HISS predicts that the FeCo5Ga6(001) surface (Immm) (t_film = 18.1 Å) (remark: doubtful: it includes the strain energy of another functional's geometry) has an E_surf of 2.13 J m-2.
PET-OMat-S (machine-learned potential) gives the BaPt4In6(001) surface (I-42m) (t_film = 14.9 Å) an E_surf of 0.83 J m-2.
r2SCAN predicts that the ZrNb4Mn5(110) surface (P4/mmm) (t_film = 8.6 Å) (remark: doubtful) has an E_surf of 2.10 J m-2.
r2SCAN predicts that the Cr4Ni(010) surface (Fmmm) (t_film = 5.8 Å) (remark: doubtful: the cells may be in different spin or electronic states, so their differences needn't come from the stated change) has an E_surf of 2.16 J m-2.
r2SCAN gives the Mg2Cd3S3Se2(100) surface (Imm2) (t_film = 6.2 Å) an E_surf of 0.53 J m-2.
PBEsol gives the (010) surface of Mg2Rh3Si (Cmmm) (19.0 Å film) an E_surf of 2.01 J m-2.
r2SCAN predicts that the Mg3RhCu2In3(10-10) surface (P-62m) (t_film = 13.1 Å) has an E_surf of 0.87 J m-2.
PBEsol+D3(BJ) gives the KNaCu2Te2(11-20) surface (P-3m1) (t_film = 11.0 Å) (remark: doubtful: it includes the strain energy of another functional's geometry) an E_surf of 0.72 J m-2.
LDA predicts that the Au3Al2(100) surface (Pnma) (t_film = 17.9 Å) (remark: doubtful: it includes the strain energy of another functional's geometry) has an E_surf of 1.53 J m-2.
PBEsol predicts that the SrMgPtGa2(100) surface (Imm2) (t_film = 8.7 Å) has an E_surf of 1.01 J m-2.
r2SCAN+SOC gives the Ca3AgIn2(110) surface (P4/mmm) (t_film = 13.1 Å) (remark: doubtful: it includes the strain energy of another functional's geometry) an E_surf of 0.66 J m-2.
SevenNet-l3i5 (machine-learned potential) predicts that the (001) surface of Ca5Pt2 (C2/c) (11.2 Å film) has an E_surf of 0.48 J m-2.
vdW-DF3-opt1 predicts that the (100) surface of BaZrIr (P4/nmm) (7.0 Å film) (remark: doubtful: it includes the strain energy of another functional's geometry) has an E_surf of 1.22 J m-2.
r2SCAN predicts that the KCNSe(010) surface (Pbcm) (t_film = 6.7 Å) has an E_surf of 0.18 J m-2.
HISS predicts that the (110) surface of ZrTa3Ga2 (Fmm2) (6.7 Å film) (remark: doubtful: it includes the strain energy of another functional's geometry) has an E_surf of 2.61 J m-2.
SOGGA gives the Nb2NiAl3(10-10) surface (P63/mmc) (t_film = 13.3 Å) (remark: doubtful: it includes the strain energy of another functional's geometry) an E_surf of 2.44 J m-2.
TM gives the Ag2In3(110) surface (C2/m) (t_film = 9.0 Å) (remark: doubtful: it includes the strain energy of another functional's geometry) an E_surf of 0.75 J m-2.
HSE06 gives the Nb3IrPt2(110) surface (P4/mmm) (t_film = 6.0 Å) (remark: doubtful: it includes the strain energy of another functional's geometry) an E_surf of 2.75 J m-2.
MACE-MPA-0 (machine-learned potential) gives the NbMo4(110) surface (I4/m) (t_film = 15.0 Å) an E_surf of 3.17 J m-2.
SOGGA predicts that the Zr2Co2Sn(101) surface (P4/mbm) (t_film = 11.9 Å) (remark: doubtful: it includes the strain energy of another functional's geometry) has an E_surf of 2.06 J m-2.
HSEsol+SOC predicts that the Ba2AuP(11-20) surface (R-3m) (t_film = 13.9 Å) (remark: doubtful: it includes the strain energy of another functional's geometry) has an E_surf of 0.60 J m-2.
MACE-MPA-0 (machine-learned potential) gives the RbHgTlCl6(11-20) surface (P312) (t_film = 3.4 Å) an E_surf of 0.05 J m-2.
HSE06 gives the (100) surface of Pd6SnTe2 (I4mm) (6.0 Å film) (remark: doubtful: it includes the strain energy of another functional's geometry) an E_surf of 0.89 J m-2.
r2SCAN+rVV10+SOC gives the InSn2(001) surface (I4/mmm) (t_film = 22.1 Å) an E_surf of 0.51 J m-2.